Al$_3$Sc (space group Pm-3m), L12 structure, shear along [11-2] on (111) at a constant pressure of 4 GPa, other stresses relaxed, stress and strain taken relative to the hydrostatic state by r²SCAN → shortest Al-Al distance (among the unstrained crystal's neighbours, at the highest stress) 2.81 Å, longest Al-Al distance (among the unstrained crystal's neighbours, at the highest stress) 3.19 Å, shortest Al-Sc distance (among the unstrained crystal's neighbours, at the highest stress) 2.81 Å, longest Al-Sc distance (among the unstrained crystal's neighbours, at the highest stress) 3.19 Å